(113) NiSi2 surface, CaF₂ structure, non-reconstructed, cut off-axis from (111), complete Si–Ni–Si sandwich atop each terrace, step-edge termination with the third lowest PBEsol energy midway between the Si-rich and Ni-rich limits, fewest neighbors on Ni (4), 1 fewer Si per edge repeat than bulk and terraces account for by r2SCAN+rVV10 on rescaled PBEsol geometries (remark: not checked against measurements) → work function 4.5 eV